AMSET without the carriers' screening of phonons (r2SCAN's bands fitted to HSE06's, with spin-orbit coupling) gives tetragonal Ag2MgGeS4 in #111 a μn at 600 K from AMSET of 49 cm² V⁻¹ s⁻¹, an n-type PF_max at 600 K calculated with AMSET of 5.7 μW/(cm K²), an AMSET-predicted Seebeck coefficient α at 600 K for 10¹⁹ cm⁻³ electron doping of -249 μV K⁻¹, a peak dimensionless figure of merit for electron carriers at 600 K with an assumed phonon thermal conductivity κph of 0.24, an AMSET electron mobility along the second-best axis at 600 K of 46 cm² V⁻¹ s⁻¹ and an electron POP scattering rate at 600 K (undoped crystal) of 98.2 per ps.
AMSET without the carriers' screening of phonons (r2SCAN's bands fitted to HSE06's, with spin-orbit coupling) predicts that Ca3Al2P4 in C2/c has a μn at 600 K from AMSET of 10 cm² V⁻¹ s⁻¹, an n-type PF_max at 600 K calculated with AMSET of 6.5 μW/(cm K²), an AMSET-predicted Seebeck coefficient α at 600 K for 10¹⁹ cm⁻³ electron doping of -371 μV K⁻¹, a peak dimensionless figure of merit for electron carriers at 600 K with an assumed phonon thermal conductivity κph of 0.26, an AMSET electron mobility along the second-best axis at 600 K of 8 cm² V⁻¹ s⁻¹ and an electron POP scattering rate at 600 K (undoped crystal) of 207.1 per ps.
AMSET without the carriers' screening of phonons (r2SCAN's bands fitted to HSE06's, with spin-orbit coupling) predicts that tetragonal Mg2CdZn2S5 in #119 has a μn at 600 K from AMSET of 51 cm² V⁻¹ s⁻¹, an n-type PF_max at 600 K calculated with AMSET of 2.9 μW/(cm K²), an AMSET-predicted Seebeck coefficient α at 600 K for 10¹⁹ cm⁻³ electron doping of -204 μV K⁻¹, a peak dimensionless figure of merit for electron carriers at 600 K with an assumed phonon thermal conductivity κph of 0.15, an AMSET electron mobility along the second-best axis at 600 K of 52 cm² V⁻¹ s⁻¹ and an electron POP scattering rate at 600 K (undoped crystal) of 130.2 per ps.
AMSET without the carriers' screening of phonons (r2SCAN's bands fitted to HSE06's, with spin-orbit coupling) predicts that monoclinic AgZnInS3 in #8 has a μn at 600 K from AMSET of 96 cm² V⁻¹ s⁻¹, an n-type PF_max at 600 K calculated with AMSET of 4.2 μW/(cm K²), an AMSET-predicted Seebeck coefficient α at 600 K for 10¹⁹ cm⁻³ electron doping of -184 μV K⁻¹, a peak dimensionless figure of merit for electron carriers at 600 K with an assumed phonon thermal conductivity κph of 0.21, an AMSET electron mobility along the second-best axis at 600 K of 98 cm² V⁻¹ s⁻¹ and an electron POP scattering rate at 600 K (undoped crystal) of 84.9 per ps.
AMSET, without screening, in r2SCAN with spin-orbit coupling gives trigonal LaRhTeO6 in #163 (temperature: 600, carriers: electrons, doping: 19) a μn at 600 K from AMSET of 1 cm² V⁻¹ s⁻¹, an AMSET-predicted Seebeck coefficient α at 600 K for 10¹⁹ cm⁻³ electron doping of -566 μV K⁻¹ and an n-type PF_max at 600 K calculated with AMSET of 1.9 μW/(cm K²).
AMSET without the carriers' screening of phonons (r2SCAN's bands fitted to HSE06's, with spin-orbit coupling) gives cubic LiAlSi in #216 a μn at 600 K from AMSET of 240 cm² V⁻¹ s⁻¹, an n-type PF_max at 600 K calculated with AMSET of 41.4 μW/(cm K²), an AMSET-predicted Seebeck coefficient α at 600 K for 10¹⁹ cm⁻³ electron doping of -317 μV K⁻¹, a peak dimensionless figure of merit for electron carriers at 600 K with an assumed phonon thermal conductivity κph of 1.30, an AMSET electron mobility along the second-best axis at 600 K of 240 cm² V⁻¹ s⁻¹ and an electron POP scattering rate at 600 K (undoped crystal) of 20.7 per ps.
AMSET without the carriers' screening of phonons (r2SCAN's bands fitted to HSE06's, with spin-orbit coupling) predicts that orthorhombic Na2SiS3 in #36 has a μn at 600 K from AMSET of 3 cm² V⁻¹ s⁻¹, an n-type PF_max at 600 K calculated with AMSET of 4.0 μW/(cm K²), an AMSET-predicted Seebeck coefficient α at 600 K for 10¹⁹ cm⁻³ electron doping of -472 μV K⁻¹, a peak dimensionless figure of merit for electron carriers at 600 K with an assumed phonon thermal conductivity κph of 0.22, an AMSET electron mobility along the second-best axis at 600 K of 3 cm² V⁻¹ s⁻¹ and an electron POP scattering rate at 600 K (undoped crystal) of 481.1 per ps.
AMSET without the carriers' screening of phonons (r2SCAN's bands fitted to HSE06's, with spin-orbit coupling) predicts that orthorhombic CuAuS in #63 has a μn at 600 K from AMSET of 59 cm² V⁻¹ s⁻¹, an n-type PF_max at 600 K calculated with AMSET of 15.5 μW/(cm K²), an AMSET-predicted Seebeck coefficient α at 600 K for 10¹⁹ cm⁻³ electron doping of -327 μV K⁻¹, a peak dimensionless figure of merit for electron carriers at 600 K with an assumed phonon thermal conductivity κph of 0.61, an AMSET electron mobility along the second-best axis at 600 K of 52 cm² V⁻¹ s⁻¹ and an electron POP scattering rate at 600 K (undoped crystal) of 63.8 per ps.
AMSET without the carriers' screening of phonons (r2SCAN's bands fitted to HSE06's, with spin-orbit coupling) gives chalcopyrite AgGaSe2 a μn at 600 K from AMSET of 218 cm² V⁻¹ s⁻¹, an AMSET-predicted Seebeck coefficient α at 600 K for 10¹⁹ cm⁻³ electron doping of -146 μV K⁻¹, an AMSET electron mobility along the second-best axis at 600 K of 205 cm² V⁻¹ s⁻¹, an electron POP scattering rate at 600 K (undoped crystal) of 54.5 per ps, a Fröhlich scattering fraction for electrons in the impurity-free crystal at 600 K of 94 % and a best-to-worst-axis S²σ ratio at 600 K from AMSET, at the electron concentration that maximizes the best-axis S²σ of 1.0.
AMSET without the carriers' screening of phonons (r2SCAN's bands fitted to HSE06's, with spin-orbit coupling) predicts that monoclinic NaCuSe2 in #14 (temperature: 600, bands: hse06, carriers: electrons, doping: 19) has a μn at 600 K from AMSET of 26 cm² V⁻¹ s⁻¹, an AMSET electron mobility along the second-best axis at 600 K of 19 cm² V⁻¹ s⁻¹, a Fröhlich scattering fraction for electrons in the impurity-free crystal at 600 K of 95 %, an electron POP scattering rate at 600 K (undoped crystal) of 91.1 per ps, an electron drift mobility μ computed using AMSET at a carrier density of 10¹⁹ cm⁻³ and 600 K of 22 cm² V⁻¹ s⁻¹ and an electrical conductivity σ calculated with AMSET for 10¹⁹ cm⁻³ electron doping at 600 K of 36 S/cm.
AMSET without the carriers' screening of phonons (r2SCAN's bands fitted to HSE06's, with spin-orbit coupling) gives monoclinic K2ThS3 in #12 a μn at 600 K from AMSET of 4 cm² V⁻¹ s⁻¹, an n-type PF_max at 600 K calculated with AMSET of 3.6 μW/(cm K²), an AMSET-predicted Seebeck coefficient α at 600 K for 10¹⁹ cm⁻³ electron doping of -436 μV K⁻¹, a peak dimensionless figure of merit for electron carriers at 600 K with an assumed phonon thermal conductivity κph of 0.19, an AMSET electron mobility along the second-best axis at 600 K of 4 cm² V⁻¹ s⁻¹ and an electron POP scattering rate at 600 K (undoped crystal) of 509.6 per ps.
AMSET without the carriers' screening of phonons (r2SCAN's bands fitted to HSE06's, with spin-orbit coupling) gives monoclinic Na2ZrS3 in #12 a μn at 600 K from AMSET of 5 cm² V⁻¹ s⁻¹, an n-type PF_max at 600 K calculated with AMSET of 4.2 μW/(cm K²), an AMSET-predicted Seebeck coefficient α at 600 K for 10¹⁹ cm⁻³ electron doping of -412 μV K⁻¹, a peak dimensionless figure of merit for electron carriers at 600 K with an assumed phonon thermal conductivity κph of 0.22, an AMSET electron mobility along the second-best axis at 600 K of 5 cm² V⁻¹ s⁻¹ and an electron POP scattering rate at 600 K (undoped crystal) of 362.0 per ps.
AMSET without the carriers' screening of phonons (r2SCAN's bands fitted to HSE06's, with spin-orbit coupling) predicts that AgZn2GaSe4 in I-42m has a μn at 600 K from AMSET of 186 cm² V⁻¹ s⁻¹, an n-type PF_max at 600 K calculated with AMSET of 4.8 μW/(cm K²), an AMSET-predicted Seebeck coefficient α at 600 K for 10¹⁹ cm⁻³ electron doping of -150 μV K⁻¹, a peak dimensionless figure of merit for electron carriers at 600 K with an assumed phonon thermal conductivity κph of 0.24, an AMSET electron mobility along the second-best axis at 600 K of 179 cm² V⁻¹ s⁻¹ and an electron POP scattering rate at 600 K (undoped crystal) of 62.2 per ps.
AMSET without the carriers' screening of phonons (r2SCAN's bands fitted to HSE06's, with spin-orbit coupling) predicts that orthorhombic Rb2Zn3SiAs4 in #21 has a μn at 600 K from AMSET of 33 cm² V⁻¹ s⁻¹, an n-type PF_max at 600 K calculated with AMSET of 6.4 μW/(cm K²), an AMSET-predicted Seebeck coefficient α at 600 K for 10¹⁹ cm⁻³ electron doping of -301 μV K⁻¹, a peak dimensionless figure of merit for electron carriers at 600 K with an assumed phonon thermal conductivity κph of 0.32, an AMSET electron mobility along the second-best axis at 600 K of 48 cm² V⁻¹ s⁻¹ and an electron POP scattering rate at 600 K (undoped crystal) of 171.5 per ps.
AMSET without the carriers' screening of phonons (r2SCAN's bands fitted to HSE06's, with spin-orbit coupling) gives orthorhombic Zn2BeO3 in #36 (temperature: 600, bands: hse06, carriers: electrons, doping: 19) a μn at 600 K from AMSET of 31 cm² V⁻¹ s⁻¹, an AMSET electron mobility along the second-best axis at 600 K of 31 cm² V⁻¹ s⁻¹, a Fröhlich scattering fraction for electrons in the impurity-free crystal at 600 K of 91 %, an electron POP scattering rate at 600 K (undoped crystal) of 142.0 per ps, an electron drift mobility μ computed using AMSET at a carrier density of 10¹⁹ cm⁻³ and 600 K of 23 cm² V⁻¹ s⁻¹ and an electrical conductivity σ calculated with AMSET for 10¹⁹ cm⁻³ electron doping at 600 K of 36 S/cm.
AMSET without the carriers' screening of phonons (r2SCAN's bands fitted to HSE06's, with spin-orbit coupling) predicts that RbF·H2O in Pnma has a μn at 600 K from AMSET of 4 cm² V⁻¹ s⁻¹, an n-type PF_max at 600 K calculated with AMSET of 0.9 μW/(cm K²), an AMSET-predicted Seebeck coefficient α at 600 K for 10¹⁹ cm⁻³ electron doping of -299 μV K⁻¹, a peak dimensionless figure of merit for electron carriers at 600 K with an assumed phonon thermal conductivity κph of 0.05, an AMSET electron mobility along the second-best axis at 600 K of 3 cm² V⁻¹ s⁻¹ and an electron POP scattering rate at 600 K (undoped crystal) of 925.5 per ps.
AMSET without the carriers' screening of phonons (r2SCAN's bands fitted to HSE06's, with spin-orbit coupling) gives Cd3Se2S in Cmc21 a μn at 600 K from AMSET of 123 cm² V⁻¹ s⁻¹, an n-type PF_max at 600 K calculated with AMSET of 3.7 μW/(cm K²), an AMSET-predicted Seebeck coefficient α at 600 K for 10¹⁹ cm⁻³ electron doping of -154 μV K⁻¹, a peak dimensionless figure of merit for electron carriers at 600 K with an assumed phonon thermal conductivity κph of 0.19, an AMSET electron mobility along the second-best axis at 600 K of 119 cm² V⁻¹ s⁻¹ and an electron POP scattering rate at 600 K (undoped crystal) of 92.0 per ps.
AMSET without the carriers' screening of phonons (r2SCAN's bands fitted to HSE06's, with spin-orbit coupling) predicts that Ag2MgGeO4 in Pc (temperature: 600, bands: hse06, carriers: electrons, doping: 19) has a μn at 600 K from AMSET of 18 cm² V⁻¹ s⁻¹, an AMSET electron mobility along the second-best axis at 600 K of 19 cm² V⁻¹ s⁻¹, a Fröhlich scattering fraction for electrons in the impurity-free crystal at 600 K of 95 %, an electron POP scattering rate at 600 K (undoped crystal) of 252.0 per ps, an electron drift mobility μ computed using AMSET at a carrier density of 10¹⁹ cm⁻³ and 600 K of 16 cm² V⁻¹ s⁻¹ and an electrical conductivity σ calculated with AMSET for 10¹⁹ cm⁻³ electron doping at 600 K of 26 S/cm.
AMSET without the carriers' screening of phonons (r2SCAN's bands fitted to HSE06's, with spin-orbit coupling) gives orthorhombic Zn3SeS2 in #43 a μn at 600 K from AMSET of 99 cm² V⁻¹ s⁻¹, an n-type PF_max at 600 K calculated with AMSET of 4.0 μW/(cm K²), an AMSET-predicted Seebeck coefficient α at 600 K for 10¹⁹ cm⁻³ electron doping of -180 μV K⁻¹, a peak dimensionless figure of merit for electron carriers at 600 K with an assumed phonon thermal conductivity κph of 0.20, an AMSET electron mobility along the second-best axis at 600 K of 97 cm² V⁻¹ s⁻¹ and an electron POP scattering rate at 600 K (undoped crystal) of 87.2 per ps.
AMSET without the carriers' screening of phonons (r2SCAN's bands fitted to HSE06's, with spin-orbit coupling) predicts that tetragonal Li2MgHfS4 in #119 has a μn at 600 K from AMSET of 13 cm² V⁻¹ s⁻¹, an n-type PF_max at 600 K calculated with AMSET of 5.5 μW/(cm K²), an AMSET-predicted Seebeck coefficient α at 600 K for 10¹⁹ cm⁻³ electron doping of -343 μV K⁻¹, a peak dimensionless figure of merit for electron carriers at 600 K with an assumed phonon thermal conductivity κph of 0.26, an AMSET electron mobility along the second-best axis at 600 K of 19 cm² V⁻¹ s⁻¹ and an electron POP scattering rate at 600 K (undoped crystal) of 363.3 per ps.
AMSET without the carriers' screening of phonons (r2SCAN's bands fitted to HSE06's, with spin-orbit coupling) gives tetragonal Cu2InAlS4 in #82 a μn at 600 K from AMSET of 107 cm² V⁻¹ s⁻¹, an n-type PF_max at 600 K calculated with AMSET of 5.4 μW/(cm K²), an AMSET-predicted Seebeck coefficient α at 600 K for 10¹⁹ cm⁻³ electron doping of -204 μV K⁻¹, a peak dimensionless figure of merit for electron carriers at 600 K with an assumed phonon thermal conductivity κph of 0.27, an AMSET electron mobility along the second-best axis at 600 K of 110 cm² V⁻¹ s⁻¹ and an electron POP scattering rate at 600 K (undoped crystal) of 61.7 per ps.
AMSET without the carriers' screening of phonons (r2SCAN's bands fitted to HSE06's, with spin-orbit coupling) gives zinc blende MgTe (temperature: 600, bands: hse06, carriers: electrons, doping: 19) a μn at 600 K from AMSET of 82 cm² V⁻¹ s⁻¹, an AMSET electron mobility along the second-best axis at 600 K of 82 cm² V⁻¹ s⁻¹, a Fröhlich scattering fraction for electrons in the impurity-free crystal at 600 K of 96 %, an electron POP scattering rate at 600 K (undoped crystal) of 101.4 per ps, an electron drift mobility μ computed using AMSET at a carrier density of 10¹⁹ cm⁻³ and 600 K of 59 cm² V⁻¹ s⁻¹ and an electrical conductivity σ calculated with AMSET for 10¹⁹ cm⁻³ electron doping at 600 K of 95 S/cm.
AMSET without the carriers' screening of phonons (r2SCAN's bands fitted to HSE06's, with spin-orbit coupling) predicts that orthorhombic Li2GeTe3 in #36 has a μn at 600 K from AMSET of 14 cm² V⁻¹ s⁻¹, an n-type PF_max at 600 K calculated with AMSET of 7.5 μW/(cm K²), an AMSET-predicted Seebeck coefficient α at 600 K for 10¹⁹ cm⁻³ electron doping of -416 μV K⁻¹, a peak dimensionless figure of merit for electron carriers at 600 K with an assumed phonon thermal conductivity κph of 0.39, an AMSET electron mobility along the second-best axis at 600 K of 14 cm² V⁻¹ s⁻¹ and an electron POP scattering rate at 600 K (undoped crystal) of 137.8 per ps.
AMSET without the carriers' screening of phonons (r2SCAN's bands fitted to HSE06's, with spin-orbit coupling) predicts that tetragonal MgCdSe2 in #115 has a μn at 600 K from AMSET of 77 cm² V⁻¹ s⁻¹, an n-type PF_max at 600 K calculated with AMSET of 3.2 μW/(cm K²), an AMSET-predicted Seebeck coefficient α at 600 K for 10¹⁹ cm⁻³ electron doping of -177 μV K⁻¹, a peak dimensionless figure of merit for electron carriers at 600 K with an assumed phonon thermal conductivity κph of 0.17, an AMSET electron mobility along the second-best axis at 600 K of 79 cm² V⁻¹ s⁻¹ and an electron POP scattering rate at 600 K (undoped crystal) of 119.6 per ps.